Calculated properties

WTi3Se3Te5 (P3m1, No. 156), in the WMo3Se3Te5 lattice by GGA-PBE -> average DOS within approximately ±0.4 eV of the Fermi level 0.621 states/eV per atom
tungsten molybdenum oxide (WMoO4) (P2/c, No. 13) by GGA-PBE -> average DOS within approximately ±0.4 eV of the Fermi level 0.360 states/eV per atom